Calculations on a LaPd2Zr(110) slab (No. 123) (4.7 Å film) with HSE06 yield a density of states within about 0.2 eV of the Fermi level of 0.585 states/eV per atom.
Calculations on a rock-salt GaTe(001) slab (No. 225) (17.4 Å film) with vdW-DF-cx yield a density of states within about 0.2 eV of the Fermi level of 0.391 states/eV per atom.
With HISS, we obtain for a CoGe3Ti4(101) slab (No. 140) (8.8 Å film) a density of states within about 0.2 eV of the Fermi level of 0.453 states/eV per atom.
With HSE06, we obtain for MgZr4Cu (P4/mmm) a density of states within about 0.2 eV of the Fermi level of 0.579 states/eV per atom.
With HSE06+D3(BJ), we obtain for a sheet of Mo2SeTe3 (Pm) (2 layers) a density of states within about 0.2 eV of the Fermi level of 0.137 states/eV per atom.
With HSE06, we obtain for an Al3NiY3Zn2(10-10) slab (No. 189) (6.0 Å film) a density of states within about 0.2 eV of the Fermi level of 0.675 states/eV per atom.
Calculations on a (001) film of TiPt4 (about 14 Å thick (on the ordered crystal's own axes), with Au for the outermost Pt) with LDA yield a density of states within about 0.2 eV of the Fermi level of 0.795 states/eV per atom.
With PBEsol, we obtain for a Co2RuTa(100) slab (No. 139) (3.7 Å film) a density of states within about 0.2 eV of the Fermi level of 1.467 states/eV per atom, a spin polarisation near the Fermi level of -40.83 % and a largest spin moment on one atom of 0.552 μB.